Calculated properties

| Compound | Case | Method | Remark | Result |
|---|---|---|---|---|
| a free-standing (011) film of 8 cation layers cut from polar orthorhombic (Pca21) ZrO2 | polar axis c, with 1 H2O taken up on each face per 38 Å² cell | r2SCAN+rVV10 | not checked against measurements; it may have no barrier to the lower form; only metastable | cation interlayer relaxation Δd_1,2 vs. bulk (counted from the P+ surface) -18.7 %; cation interlayer relaxation Δd_2,3 vs. bulk (counted from the P+ surface) 11.1 %; cation interlayer relaxation Δd_3,4 vs. bulk (counted from the P+ surface) -3.7 %; cation interlayer relaxation Δd_4,5 vs. bulk (counted from the P+ surface) 5.6 %; cation interlayer relaxation Δd_5,6 vs. bulk (counted from the P+ surface) -5.2 %; cation interlayer relaxation Δd_6,7 vs. bulk (counted from the P+ surface) 7.6 % |
| t-HfO2 (001) slab in vacuum (P42/nmc, 6 cation layers) | 1 adsorbed HCl per face per 25 Å² surface unit cell, indices based on a 3.6 × 3.6 × 5.2 Å unit cell | r2SCAN+rVV10 | not checked against measurements; the film left that phase as it relaxed, and what it became depends on the search; sensitive to the arrangement of H | relaxation of the metal-layer spacing d_1,2 compared with the bulk crystal (first layer on the side with the higher vacuum energy level) 2.9 %; relaxation of the metal-layer spacing d_2,3 compared with the bulk crystal (first layer on the side with the higher vacuum energy level) 2.7 %; relaxation of the metal-layer spacing d_3,4 compared with the bulk crystal (first layer on the side with the higher vacuum energy level) 2.6 %; relaxation of the metal-layer spacing d_4,5 compared with the bulk crystal (first layer on the side with the higher vacuum energy level) 2.6 %; relaxation of the metal-layer spacing d_5,6 compared with the bulk crystal (first layer on the side with the higher vacuum energy level) 1.7 % |
| t-Hf0.5Zr0.5O2 (101) slab in vacuum (P42/nmc, 5 cation layers) | 4 NH-for-O substitution(s) per 45 Å² surface cell on each side, layer-by-layer Hf/Zr ordering, indices of the 3.6 × 3.6 × 5.2 Å bulk cell | r2SCAN+rVV10 | not checked against measurements; sensitive to the arrangement of H | relaxation of the metal-layer spacing d_1,2 compared with the bulk crystal (first layer on the side with the higher vacuum energy level) -1.2 %; relaxation of the metal-layer spacing d_2,3 compared with the bulk crystal (first layer on the side with the higher vacuum energy level) -0.1 %; relaxation of the metal-layer spacing d_3,4 compared with the bulk crystal (first layer on the side with the higher vacuum energy level) 1.2 %; relaxation of the metal-layer spacing d_4,5 compared with the bulk crystal (first layer on the side with the higher vacuum energy level) -2.2 % |
| free-standing (0001) film of 5 cation layers cut from layered hexagonal (P63/mmc) ZnO | indices in the a, b, c = 3.4, 3.4, 4.4 Å setting, adsorbate-free | r2SCAN+rVV10 | this method missed its lab check | (d_1,2 − d_bulk)/d_bulk for cation planes numbered from the surface (mean over both sides of the slab) -2.2 %; (d_2,3 − d_bulk)/d_bulk for cation planes numbered from the surface (mean over both sides of the slab) 0.3 % |